DFT results

According to GGA-PBE, SrSnO3 (Imma) (remark: doubtful) has a directionally averaged hole effective mass (harmonic mean) of 1.832 m_0. According to PW91, BaHfO2S (P4/mmm) (remark: doubtful) has a directionally averaged hole effective mass (harmonic mean) of 1.659 m_0. According to LDA, GeSi2N4 (R3m) (at 4 gigapascals) has a directionally averaged hole effective mass (harmonic mean) of 0.866 m_0. According to LAK, CaSrSn2O6 (P4/mmm) (remark: doubtful) has a directionally averaged hole effective mass (harmonic mean) of 1.070 m_0. According to rSCAN, In2GaAlO6 (P-6m2) has a directionally averaged hole effective mass (harmonic mean) of 1.892 m_0. At the r²SCAN level, Mg2Cd3O5 (Imm2) (at the lattice parameters of Mg2Zn3O5) shows a directionally averaged hole effective mass (harmonic mean) of 1.484 m_0. According to LAK, SrAl2TiO6 (I-42m) has a directionally averaged hole effective mass (harmonic mean) of 1.079 m_0. According to GGA-PBE, ZnZrO3 (R3c) (remark: doubtful) has a directionally averaged hole effective mass (harmonic mean) of 2.832 m_0. According to LDA, In2ClI (Amm2) (+3.6% equibiaxial strain in (001), other strain components zero) has a directionally averaged hole effective mass (harmonic mean) of 0.286 m_0, an E_strain of 12.19 meV/atom and an average in-plane stress (tensile positive) of 1.650 GPa. At the r²SCAN level, K3TaO8 (I-42m) (-1.6% biaxial strain in the (001) plane) (remark: doubtful) shows a directionally averaged hole effective mass (harmonic mean) of 3.707 m_0. According to PBE+D3(BJ), Ca2Mg2OF6 (Pmmn) ((001) in-plane biaxial strain of -2%) (remark: doubtful) has a directionally averaged hole effective mass (harmonic mean) of 9.335 m_0. At the rev-vdW-DF2 level, AcBr3 (P63/m) (remark: doubtful) shows a directionally averaged hole effective mass (harmonic mean) of 0.959 m_0. At the GGA-PBEsol level, Ga2AlPAs2 (I-4m2) (-3.6% equibiaxial strain in (100), other strain components zero) shows a directionally averaged hole effective mass (harmonic mean) of 0.207 m_0, an E_strain of 35.99 meV/atom and an average in-plane stress (tensile positive) of -7.738 GPa. At the GLLB-SC level, Hf2TiS3Se3 (P3m1) shows a directionally averaged hole effective mass (harmonic mean) of 0.252 m_0. According to r²SCAN, PbAl2HfO6 (P4/mmm) (remark: doubtful) has a directionally averaged hole effective mass (harmonic mean) of 0.480 m_0. According to LDA, MoSeS (C2/m) (+2% equibiaxial strain in (100), other strain components zero) has a directionally averaged hole effective mass (harmonic mean) of 0.722 m_0, an E_strain of 11.98 meV/atom and an average in-plane stress (tensile positive) of 5.022 GPa. According to GGA-PBEsol, Cs2LiBiBr6 (Fm-3m) (-1% uniaxial strain along [111]) has a directionally averaged hole effective mass (harmonic mean) of 1.416 m_0, an E_strain of 0.286 meV/atom and a σ_uniaxial (tensile > 0) of -0.250 GPa. According to GGA-PBE, pyrite-type SnO2 (Pa-3) (+2% biaxial strain in the (111) plane) (remark: doubtful) has a directionally averaged hole effective mass (harmonic mean) of 2.841 m_0. At the optB88-vdW level, InLiH2F2 (R3m) (at 4 gigapascals) shows a directionally averaged hole effective mass (harmonic mean) of 0.805 m_0. According to PBE+D3(BJ), Bi2OSCl2 (P-4m2) (remark: doubtful) has a directionally averaged hole effective mass (harmonic mean) of 0.737 m_0. At the GFN1-xTB (tight binding) level, WMoSe4 (P-6m2) ((0001) in-plane biaxial strain of +0.5%) shows a directionally averaged hole effective mass (harmonic mean) of 0.652 m_0, an E_strain of 0.531 meV/atom and an average in-plane stress (tensile positive) of 0.862 GPa. According to rVV10, SnGe3Se3Te (Pm) has a directionally averaged hole effective mass (harmonic mean) of 0.352 m_0. At the rev-vdW-DF2 level, SnSi2 (Imm2) shows a directionally averaged hole effective mass (harmonic mean) of 0.129 m_0. At the r²SCAN level, Y4InN5 (R-3m) shows a directionally averaged hole effective mass (harmonic mean) of 0.476 m_0.